First-principles data

- decomposition of adsorbed CCC(C)CCHC(C)O to adsorbed CCC(C)CCHCO and adsorbed atomic carbon on the Ru(10-11) surface: r2SCAN+rVV10//rev-vdW-DF2 (remark: not checked against measurements) reaction energy (each species adsorbed separately) -0.86 eV
- CH₃C(CH)OH* → CH₃C(C)OH* + H* on Rh(211): RPBE//rev-vdW-DF2 (remark: not checked against measurements) reaction energy (each species adsorbed separately) 0.03 eV
- CH₂NH* → CH₂N* + H* on W(110): optB88-vdW//rev-vdW-DF2 (remark: not checked against measurements) reaction energy (each species adsorbed separately) -0.65 eV
- reaction CH₂NH₂(a) → CH₂NH(a) + H(a) on PtSi(011), Si termination, b < a < c axis convention: rev-vdW-DF2 (remark: not checked against measurements) reaction energy (each species adsorbed separately) -0.43 eV
- splitting of CH₂CN* into CH₂* + CN* on the mixed aluminum/cobalt-terminated CoAl(110) surface: rev-vdW-DF2 (remark: not checked against measurements) reaction energy (each species adsorbed separately) 0.05 eV
- amorphous MoO₃ with an OH density of 4.1 nm⁻², as a model of native Mo oxide, reaction Ru(tmm)(CO)3 → Ru(tmm)(CO)2* + CO (Ru(tmm)(CO)3 = tricarbonyl(trimethylenemethane)ruthenium) at a full inhibitor layer of acetic acid (bound by AcOH + OH* → C2H3O2* + H2O; 4.1 per nm²), less one molecule per cell,, surface cell area 1.46 nm²: optB88-vdW//r2SCAN+rVV10 (remark: not checked against measurements; a structure isn't fully relaxed; one patch of a glass that a learned potential made; the reference layer relaxed to a lower form) reaction energy (from the separated reactants to the adsorbed products) 0.32 eV
- *SiHBr₃ → *SiHBr₂ + *Br on TaSi₂(10-12) (Si-terminated): r2SCAN+rVV10//rev-vdW-DF2 (remark: not checked against measurements) reaction energy (each species adsorbed separately) -1.29 eV
- a-SiO₂ (4.1 OH/nm²), reaction O-[C5H13O2Si]* + Hf(OtBu)4 → O-Hf(OtBu)3* + [C5H13O2Si]OtBu (Hf(OtBu)4 = tetrakis(tert-butoxo)hafnium) at a full inhibitor layer of trimethoxy(propyl)silane (bound by Si(nPr)(OMe)3 + H* → SiC5H13O2* + CH4O; 2.8 per nm²), less one molecule per cell,, surface cell area 1.45 nm²: ωB97M-V//r2SCAN+rVV10 (remark: not checked against measurements; one patch of a glass that a learned potential made; the slab has a lower form) reaction energy (from the separated reactants to the adsorbed products) -0.06 eV
- reaction cyclo[C(CH3)N(CH3)SiN(CH3)]* → SiN(C(CH3)(NCH3))(CH3)* on Ir(111): rev-vdW-DF2 (remark: not checked against measurements) reaction energy (each species adsorbed separately) -0.07 eV
- *CH₃CH(CH₂)CH₃ → *CH₃C(CH₂)CH₃ + *H on Al₃Ti(110) (Al-terminated): r2SCAN+rVV10//rev-vdW-DF2 (remark: not checked against measurements) reaction energy (each species adsorbed separately) 0.34 eV
- Si(100)(2×1)-Br, one Br atop each dimer atom, etch step (*Si)2SiBr2 → the surface without it + SiBr2(g) (SiBr2 leaving; once the site has reacted with 1 HBr), 1.18 nm² supercell: rev-vdW-DF2//r2SCAN+rVV10 (remark: not checked against measurements; includes the strain of a crowded layer) reaction energy (to the adsorbed products, before desorption) 1.33 eV
- NH₂/NH-terminated amorphous Si₃N₄ (4.3 NH₂/nm², 4.3 NH/nm²), reaction NH2* + FC6H4NH2 → C6H5FN* + NH3, surface cell area 1.16 nm²: rev-vdW-DF2//r2SCAN+rVV10 (remark: not checked against measurements; its edge-sharing tetrahedra may be unusually reactive; one patch of a glass that a learned potential made; the slab has a lower form) reaction energy (from the separated reactants to the adsorbed products) -0.74 eV, reaction energy (from the separated reactants to the separated products) -0.24 eV, desorption energy of the gaseous product 0.49 eV
- the reaction MoO(acac)2(OH)* + H* → MoO(acac)2* + H2O* on Mo(110), acac: acetylacetonate: r2SCAN+rVV10//rev-vdW-DF2 (remark: this method puts whole depositions too far uphill) reaction energy (each species adsorbed separately) 0.89 eV
- dissociation of adsorbed CH₂C(CH₂)CCH into adsorbed CH₂C(CH)CCH and adsorbed H on the Ru/Si-terminated (110) surface of CsCl-type RuSi: rev-vdW-DF2 (remark: not checked against measurements) reaction energy (each species adsorbed separately) 0.30 eV
- the reaction SiH2SiH2* → 2 SiH2* on Si-terminated NiSi2(111): RPBE//rev-vdW-DF2 (remark: not checked against measurements) reaction energy (each species adsorbed separately) 0.48 eV
- a-Ta₂O₅ (4.7 OH/nm²), reaction BuPO3H2 → PC4H10O3* + H* (BuPO3H2 = butylphosphonic acid), surface cell area 1.27 nm²: rev-vdW-DF2//r2SCAN+rVV10 (remark: not checked against measurements; one patch of a glass that a learned potential made; the slab has a lower form) reaction energy (from the separated reactants to the adsorbed products, with the surface annealed) -2.34 eV
- amorphous HfO2 with 6.7 OH per nm², reaction O-H* + HfI4 → O-HfI3* + HI at a full inhibitor layer of acetylacetone (enol) (bound by Hacac + OH* → C5H7O2* + H2O; 3.3 per nm²), less one molecule per cell,, 1.19 nm² cell: optB88-vdW//r2SCAN+rVV10 (remark: not checked against measurements; one patch of a glass that a learned potential made; the separated products may be too high) reaction energy (from the separated reactants to the separated products) -1.20 eV
- the reaction CH2C* → CH2* + C* on Al-terminated Al3Ta(110): rev-vdW-DF2 (remark: not checked against measurements) reaction energy (each species adsorbed separately) 0.90 eV
- hydrogenated amorphous silicon carbonitride (SiCN:H) with 39% H (modelled as Si36N22C28H54), reaction Si-H + CH3OH → Si-OCH3 + H2 of one molecule with one Si-H bond, at one 1.5 Å bond picked as typical, with the attacked Si bonded to 1 H, 1 N and 2 C, and the leaving H to 1 Si: PBE0-D3(BJ) on r2SCAN+rVV10 geometries (remark: the same calculation in r2SCAN+rVV10 missed its lab check on reaction energies; the glass is a bond-switching model) reaction energy (from the free gas and the empty glass, with the by-product removed to the gas, negative if favourable) -0.97 eV
- bare copper(111), reaction Ru(dmbd)(CO)3 → Ru(CO)3* + dmbd* (Ru(dmbd)(CO)3 = tricarbonyl(2,3-dimethylbutadiene)ruthenium) at a full inhibitor layer of 3-hexyne (bound by hexyne → C6H9* + ½ H2; 2.7 per nm²), less one molecule per cell,, surface cell area 1.48 nm²: r2SCAN+rVV10 (remark: not checked against measurements; the inhibitors move aside, over an unknown barrier) reaction energy (from the separated reactants to the adsorbed products) -0.95 eV
- reaction Al(CH3)(Cp)* → Al(Cp)* + CH3* on Al/Rh-terminated RhAl(110): rev-vdW-DF2 (remark: this method puts whole depositions too far uphill) reaction energy (each species adsorbed separately) 0.25 eV
- reaction Ir(cyclo[C(CHCH3)CHCHCHCH])(cod)* → Ir(cod)* + cyclo[C(CHCH3)CHCHCHCH]* on Al/Ir-terminated IrAl(110), cod: 1,5-cyclooctadiene: optB88-vdW//rev-vdW-DF2 (remark: this method puts whole depositions too far uphill) reaction energy (each species adsorbed separately) -1.02 eV
- elementary step Al(C₂H₅)₃Cl* → Al(C₂H₅)₃* + Cl* at the Al/Sc-terminated (111) surface of Al₃Sc: optB88-vdW//rev-vdW-DF2 (remark: this method puts whole depositions too far uphill) reaction energy (each species adsorbed separately) -0.40 eV
- the reaction CH3CHCO* → CH2CHCO* + H* on Co(0001): RPBE//rev-vdW-DF2 (remark: not checked against measurements) reaction energy (each species adsorbed separately) 0.00 eV
- reaction Al(CH3CH(CH2)CH3)2(Cp)* → Al(CH3CH(CH2)CH3)(Cp)* + CH3CH(CH2)CH3* on Al-terminated RuAl(100): optB88-vdW//rev-vdW-DF2 (remark: this method puts whole depositions too far uphill) reaction energy (each species adsorbed separately) 0.01 eV
- clean InN(0001) surface with indium adatoms in a (2×2) arrangement, reaction SiH4(g) → SiH3* + H* (dissociative adsorption; SiH3 goes to the In adatom and H to the In rest atom) at an adatom and the nearest rest atom (bare In and bare In), 1.30 nm² supercell: RPBE//r2SCAN+rVV10 (remark: not checked against measurements; its electronic state is in doubt; other bonds change too) reaction energy (from the separated reactants to the product) -0.05 eV
- clean Ge(001)-(2×1), reaction SiH3CH3(g) → SiH2CH3* + H* (dissociative adsorption; SiH2CH3 goes to the Ga atom and H to the Ge atom) at the two atoms of one dimer (bare Ge and bare Ga), 2.56 nm² supercell: RPBE//r2SCAN+rVV10 (remark: not checked against measurements; one fragment hasn't reached its own site; other bonds change too) reaction energy (from the separated reactants to the product) 0.61 eV
- carbon-doped oxide (SiCOH) with two CH3 for every three Si (amorphous Si₂₇C₁₈O₄₅H₅₄ model), reaction Si-O + H2 → Si-H + H-O of one molecule with one Si-O bond, arithmetic mean across 3 typical bonds: PBE0-D3(BJ) on r2SCAN+rVV10 geometries (remark: the same calculation in r2SCAN+rVV10 missed its lab check on reaction energies; the glass is a bond-switching model) reaction energy (from the free gas and the empty glass, negative if favourable) 1.11 eV
- the reaction cyclo[CH(SiH)CHCHCHCH]* → cyclo[CH(Si)CHCHCHCH]* + H* on Si-terminated MnP-type RhSi(011) (axes b < a < c): optB88-vdW//rev-vdW-DF2 (remark: not checked against measurements) reaction energy (each species adsorbed separately) 0.27 eV
- hydroxylated α-Al2O3(0001), with 15.3 bridging OH per nm², reaction O-H* + O-Si(OEt)3* → (O)2Si(OEt)2* + EtOH (later ligand exchange; following O-H* + Si(OEt)4 → O-Si(OEt)3* + EtOH; the grafted Si is bonded to one O of the surface), 1.37 nm² cell: HSE06-D3(BJ)//r2SCAN+rVV10 (remark: not checked against measurements) reaction energy (to the separated products) 1.00 eV, reaction energy (to the separated products, at the best site found) 0.93 eV, reaction energy (to the adsorbed products, before desorption) 0.29 eV, desorption energy of the gaseous product 0.71 eV
- SiH₃Cl* → SiH₃* + Cl* on Si-terminated TiSi(210) (b < c < a): optB88-vdW//rev-vdW-DF2 (remark: not checked against measurements) reaction energy (each species adsorbed separately) -0.27 eV
- elementary step CH₃NH₂* → CH₂NH₂* + H* at the Co/Si-terminated (100) surface of CoSi: optB88-vdW//rev-vdW-DF2 (remark: not checked against measurements) reaction energy (each species adsorbed separately) 0.43 eV